Task: estimate the LDA on r²SCAN+rVV10 geometries result for an isolated slab of 4 cation layers cleaved from bulk brookite TiO$_2$ parallel to (111) (H$_2$O adsorbed on both surfaces at 7 per 74 Å² each, indexed to lattice parameters 9.2, 5.4 and 5.1 Å) (remark: not checked against measurements; these methods wrongly put other TiO2 phases below rutile).
Answer: energy with respect to bulk rutile (P42/mnm) and gas-phase H$_2$O at 0 K -283.8 meV per cation and bulk energy of the corresponding polymorph with respect to rutile (P42/mnm) -31.7 meV per cation

Q: What does r2SCAN meta-GGA give for an O vacancy holding one H in amorphous In-Ge oxide (In:Ge = 5:1) (charge -1, with H bonded to In at 1.83 Å, In at 2.06 Å, and 2.54 Å from the nearest O) (remark: a learned potential made the glass; this method's wavenumbers just missed their lab check)?
A: The highest-frequency H vibrational mode (harmonic) is 1529 1/cm and the Bader charge of H is -0.45 e.

Q: What does ωB97M-V/C-PCM//B3LYP-D4 give for the aqueous SiF$_3$-OSiH$_3$ + H$_3$PO$_4$ reaction (Si–O cleavage, SiO$_2$ cluster model) (6 added explicit waters, c(etchant) = 1 mol/L, along the associative path) (remark: this method missed its lab check)?
A: The Gibbs energy of activation at 25 °C taken as the largest increase from the reactants or any preceding minimum is 58.5 kJ mol⁻¹ and the base-10 logarithm of the per-bond Eyring rate in s⁻¹ at 25 °C and an etchant concentration of 1 mol L⁻¹ is 2.5.

Q: What does r2SCAN meta-GGA give for TiAl (P4/mmm) (L10 structure, in compression along [110], other stresses relaxed) (remark: past the first instability in r2SCAN)?
A: The separation r(Ti–Ti) of the neighboring atoms pulled apart most under compression to 14% strain is 2.842 Å, the separation r(Ti–Ti) of the neighboring atoms pulled apart most under compression to 16% strain is 2.847 Å, the separation r(Ti–Ti) of the neighboring atoms pulled apart most under compression to 18% strain is 2.856 Å, the separation r(Ti–Ti) of the neighboring atoms pulled apart most under compression to 20% strain is 2.858 Å, the separation r(Ti–Ti) of the neighboring atoms pulled apart most under compression to 22% strain is 2.868 Å and the separation r(Ti–Ti) of the neighboring atoms pulled apart most under compression to 24% strain is 2.882 Å.

Q: What does r2SCAN meta-GGA give for an In atom (bonded to 5 O; 2.26 Å from the defect) at an O vacancy with one H 3.6 Å away (charge -1; as H on metal; the missing O was bonded to 3 In and 1 Zn; the metals nearest to the vacant site are In at 1.7 Å, In at 2.0 Å, In at 2.3 Å, In at 3.5 Å and In at 3.9 Å) in amorphous InGaZnO_x (In/Ga/Zn molar ratio 10/1/1) (remark: not checked against measurements; a learned potential made the glass; it may ionize in a larger cell; metals trap two of the electrons, and in HSE06 such forms are almost never as stable as charge +1; without the cell's charged background, about 0.2 eV higher per unit of positive charge; with the core hole its sign may differ)?
A: The In 1s binding energy shift in the initial-state approximation, relative to the In mean in the pristine film is 0.13 eV and the initial-state ΔBE(In 1s) vs. the same atom without the defect is 0.32 eV.

Q: What does r²SCAN-D4//ωB97X-D3(BJ) give for the gas-phase dissociative electron attachment e⁻ + P(SiMe3)Cl2 → P(SiMe3)Cl + Cl⁻ (remark: not checked against measurements)?
A: The E$_{th}$ (thermochemical, 0 K) is -0.23 eV.

Q: What does DD-PBE0 on HSE06 geometries give for Au at a substitutional site in C (Fd$\bar{3}$m, cubic) (charge -2, spin 1/2, about Cs symmetry, nucleus: C with 4 C at 1.52 to 1.55 Å, 5.35 Å from the atom with the most spin, mean of 2 alike)?
A: The ¹³C isotropic hyperfine parameter a$_{iso}$ is 25.9 MHz, the ¹³C anisotropic hyperfine parameter b (A∥ = a + 2b) is 1.91 MHz and the net spin within the atom's Voronoi cell is 0.017 electrons.

Q: What does HSE06 ΔSCF on r²SCAN geometries give for an O atom (of a hydroxyl; neighbours In at 2.17 Å (which has 6 O), In at 2.20 Å (6 O); H at 0.972 Å; 0.97 Å from the defect) at interstitial H (charge -1; as a hydroxyl; nearest metals In at 2.4 Å, In at 2.6 Å, Zn at 2.7 Å, Zn at 2.7 Å and In at 2.8 Å) in amorphous In-Zn oxide (In:Zn = 2:1) (remark: a learned potential made the glass; it may ionize in a larger cell; metals trap two of the electrons, and in HSE06 such forms are almost never as stable as charge +1; without the cell's charged background, about 0.2 eV higher per unit of positive charge)?
A: The O 1s XPS binding energy shift vs. the mean over O atoms in the defect-free film is 1.25 eV.

Task: estimate the LC-ωPBE-D3(BJ)/SMD//B3LYP-D4 result for the aqueous oxidation of the Si-As bond of SiF3-AsH2 (a cluster model of arsenic-doped silicon) by peracetic acid (with 3 extra water molecules treated explicitly, 1 mol L⁻¹ etchant, oxidation via a multistep mechanism) (remark: this method missed its lab check).
Answer: ΔG$_{RC}$ relative to isolated reactants (T = 25 °C) 34.5 kJ mol⁻¹, G(TS1) − G(separated reactants) for Si–O bond formation with H transfer at 25 °C 38.3 kJ mol⁻¹, ΔG(separated reactants → intermediate adduct) at 25 °C 25.4 kJ mol⁻¹, TS2 free energy at 25 °C referenced to infinitely separated reactants (As-O bond making, Si-As and O-O bond breaking, H transfer) 84.5 kJ mol⁻¹ and G$_{rel}$ of the product complex (25 °C, reference: infinitely separated reactants) -384.1 kJ mol⁻¹

Task: estimate the HSE06-D3(BJ) on r²SCAN+rVV10 geometries result for a bilayer of GaSe-type In2SeTe (Se-In-In-Te from the bottom) midway between AbbA BaaB and AbbA CbbC stacking (sites lettered from the bottom, anions in capitals) (remark: not checked against measurements; sensitive to the layer spacing, which this method didn't relax).
Answer: energy relative to AbbA BaaB stacking 25.57 meV per unit cell

Task: estimate the r²SCAN-D4/SMD//B3LYP-D4 with no outer waters result for the aqueous conversion of [Sc(C6H5O2)(H2O)6]²⁺ (pentagonal bipyramidal, singlet, ligand bound by 1 phenolic O, protonated at phenolic O) to [Sc(C6H5O2)(H2O)5]²⁺ (octahedral, singlet, ligand bound by 1 phenolic O, protonated at phenolic O) (balanced by liquid water; ligand, in any protonation state: catecholate) (remark: not checked against measurements).
Answer: standard Gibbs energy change at 25 °C -5.0 kJ mol⁻¹

Task: estimate the rev-vdW-DF2//r²SCAN+rVV10 result for the etch step (*N)3Si(NH2) + HF(g) → (*N)2SiF(NH2) + *NH (HF breaking the Si-N back bond) on β-Si$_3$N$_4$(10$\bar{1}$0) with surface group densities of 4.5 nm⁻² for NH$_2$ and 4.5 nm⁻² for NH (simulation cell of 1.32 nm²) (remark: not checked against measurements).
Answer: energy of adsorption before reaction (negative = favourable) -0.84 eV, reaction energy ΔE$_r$ (product relative to isolated reactants) -0.48 eV and energy change on forming the product from the separated reactants at the most favourable site identified -0.77 eV

Q: What does TASK on r²SCAN geometries give for MgZnO2 (Pmc21) with Hf on 12.5% of the Zn sites (2.6×10²¹ cm⁻³) (ordered alloy, periodic array of neutral dopants, at the undoped r2SCAN lattice, no spin-orbit coupling) (remark: not checked against measurements; the host is distorted throughout the cell)?
A: The doping-induced shift of the lowest sublevel of the split valence band edge is -0.496 eV, the spectral weight of the lowest VBM-derived level is 13 %, the energy shift upon doping of the second-lowest component of the split valence band maximum is -0.125 eV and the spectral weight of the second-lowest sublevel of the split valence band edge is 49 %.

Task: estimate the r2SCAN meta-GGA result for cubic SrTiO$_3$ (Pm-3m) containing 6.2×10²⁰ cm⁻³ substitutional Ce on Ti sites (3.7% site fraction) (periodic dopants in charge state q = 0, undoped lattice parameters from r2SCAN, w/o SOC) (remark: not checked against measurements; forms that distort the whole host were lower).
Answer: host-band free-carrier count per dopant 0.00

Q: What does rev-vdW-DF2 give for the decomposition of surface-bound MoO$_2$I$_2$ to surface-bound MoOI$_2$ and O on Mo(321) with 7.2 coadsorbed CO per nm² (in-plane cell area 1.11 nm²) (remark: this method missed its lab check on clean surfaces' barriers; the saddle has no imaginary mode on a rigid slab; the surface itself rearranges; the layer rearranges into a higher form than its reference, and a lower one may exist)?
A: The transition-state energy referenced to the vapour-phase reactant is -4.42 eV and the difference in gas-referenced transition-state energy between the covered and clean surfaces (covered − clean) is 2.45 eV.

Task: estimate the HSE06-D3(BJ)//r²SCAN+rVV10 result for the etch reaction 1/2 La2O3(s) + 3 HCl(g) + 2 pyridine(g) → LaCl3(py)2(g) + 1.5 H2O(g) (py = pyridine) of bulk La2O3 (P-3m1) (remark: only r2SCAN+rVV10 has a lab check's verdict).
Answer: ΔE$_{rxn}$ per atom removed (overall reaction) -1.91 eV